Computed values

TaNbC2 [P63/mmc] by r2SCAN → theoretical density 11.09 g cm⁻³, energy of cohesion 8.09 eV atom⁻¹, density of states at the Fermi level 0.174 per eV per atom